compound  symmetry  system  method  result  measured
La3CdP3Te  R3m  -  r²SCAN  volume 29.1 Å³/atom  -
HgSnAs2  I-42d  -  r2SCAN+rVV10  magnetic moment 0.00 μB/atom  -
HfGe2O6  P42/mnm  -  r²SCAN  binding energy of a hydrogen-like acceptor 129.0 meV; orbital radius of a hydrogen-like acceptor 3.1 Å; binding energy of a hydrogen-like donor 17.6 meV; orbital radius of a hydrogen-like donor 21.3 Å; static permittivity that screens a point charge 19.2  -
epsilon-ZrH2  I4/mmm  -  r²SCAN  formation energy -0.63 eV/atom  formation enthalpy -40.4 kcal/mol (single crystal, 298.15 K)
Ni2Ir11CdSn12Bi2  P-3m1  -  r²SCAN  formation energy -0.18 eV/atom  -
Sc8Pt24B  P63mc  neutral V_Sc, Sc-rich chemical potentials  r²SCAN  formation energy 5.43 eV  -
MgTiV2O8  C2/m  -  HSE  theoretical least direct gap 3.89 eV; density 3.45 g/cm³; energy above competing phases 27 meV/atom  -
Ba7LaIn4Ta4O24  P-42m  -  r²SCAN  largest atomic moment 0.18 μB; magnetisation 0.00 T; size of the spin polarisation at Fermi level 0.00 %  -